## In3BP3Sb in Amm2
TASK results
hole effective mass mh* harmonically averaged over directions: 0.146 m_e

## CaMg₃Ta₂N₆ in P1, triclinic
DFT (LDA) results
remark: doubtful
hole effective mass mh* harmonically averaged over directions: 2.117 m_e

## In₃AlSb₃As in Cm, monoclinic
TASK results
hole effective mass mh* harmonically averaged over directions: 0.124 m_e

## Cs4Li4PoTe3 in I4mm
DFT (PBEsol) results
hole effective mass mh* harmonically averaged over directions: 0.676 m_e

## Lu2Ge2O7 in C2/m
DFT (LDA) results
remark: doubtful
hole effective mass mh* harmonically averaged over directions: 2.588 m_e

## AgCuSc2S4 in I-42m
DFT (r2SCAN) results
hole effective mass mh* harmonically averaged over directions: 1.304 m_e
Voigt–Reuss–Hill shear modulus: 13.05 GPa
isotropic Young's modulus in the Voigt–Reuss–Hill (VRH) scheme: 36.79 GPa
C11: 85.13 GPa
C12: 70.38 GPa

## Al₂TeSe₄ in I4/m, tetragonal
DFT (LDA) results
hole effective mass mh* harmonically averaged over directions: 0.824 m_e
Voigt–Reuss–Hill shear modulus: 25.52 GPa
isotropic Young's modulus in the Voigt–Reuss–Hill (VRH) scheme: 61.90 GPa
C11: 71.22 GPa
C12: 9.41 GPa
C13: 16.67 GPa

## Mg₃BN₃ in P4/mmm, tetragonal
TASK results
remark: doubtful
hole effective mass mh* harmonically averaged over directions: 0.869 m_e